Computed values

We ran PET-MAD-S 1.6 (machine-learned potential) on HfSi$_{4}$C$_{5}$ in R3m, #160 and found that its lowest zone-center optical phonon frequency (negative if imaginary) is 57.60 cm⁻¹.

We ran PBE on MgCdZnO3 in P3m1 and found that its conduction-band effective mass is 0.19 m₀.

When InGaP$_{2}$ in P3m1, #156 is calculated with GW (G0W0 from PBE), the calculated minimum vertical band gap is 1.030 eV. As measured, Ga0.5In0.5P (alloy, F-43m) has a band gap of 1.85 eV (direct).

We ran PBEsol on Au$_{3}$InSb in P2/m, #10 (ε_[001] = -3%, uniaxial) and found that its longest In bond length in the first coordination shell is 3.479 Å and its average Poisson strain is 1.244 %.

When Si$_{3}$GeN$_{4}$SeO in P1, #1 ((100) biaxial strain, ε$_{∥}$ = +1.5%, ε$_{⊥}$ = 0) is calculated with r²SCAN (remark: doubtful), the directionally averaged hole effective mass (harmonic mean) is 3.511 m₀.

We ran r²SCAN on B2 CoAl ((110) biaxial strain, ε$_{∥}$ = +1%, ε$_{⊥}$ = 0) (remark: without LO-TO splitting) and found that its highest phonon wavenumber at q = 0 (without LO–TO splitting) is 343 cm⁻¹.

When InB$_{5}$N$_{6}$ in P3m1, #156 is calculated with MACE-MPA-0 (machine-learned potential), the atomic volume is 7.4 Å^3/atom.

When Sn$_{3}$GeSi$_{2}$N$_{8}$ in Pm, #6 (ε_[001] = -2%, uniaxial) is calculated with HSE06@PBE, the calculated E$_{gap}$ is 2.38 eV.

We ran r²SCAN on Li$_{2}$FeV$_{3}$O$_{10}$ in Pm, #6 and found that its max. atomic spin moment m$_{s}$ is 3.920 μB.

We ran PBEsol on ZrN in P6$_{3}$/mmc, #194 (input structure in space group P63mc) and found that its crystallographic density D$_{x}$ is 7.113 g cm⁻³, its nearest-neighbor distance averaged over all atoms is 2.311 Å, its lattice parameter a is 3.169 Å, its cell parameter along the c axis is 5.651 Å and its min. NN distance for Zr is 2.311 Å. As measured, ZrN (cubic, Fm-3m) has a density of 7.09 g/cm³ (298 K).

When MnFeAuAl in F$\bar{4}$3m, #216 (using the MnFeNiAl cell parameters) is calculated with revPBE, the average DOS within approximately ±0.2 eV of the Fermi level is 0.435 states/eV per atom, the average Fermi velocity is 4.408 10⁵ m/s, the spin polarisation near the Fermi level is 26.82 % and the max. atomic spin moment m$_{s}$ is 2.871 μB.

We ran PBE on BaSrOSe in P4/mmm (at 2 GPa) and found that its lattice parameter a is 4.131 Å, its cell parameter along the c axis is 6.211 Å, its crystallographic density D$_{x}$ is 5.013 g cm⁻³, its nearest-neighbor distance averaged over all atoms is 2.921 Å, its minimum distance from O to its nearest neighbors is 2.921 Å and its longest O bond length in the first coordination shell is 3.106 Å.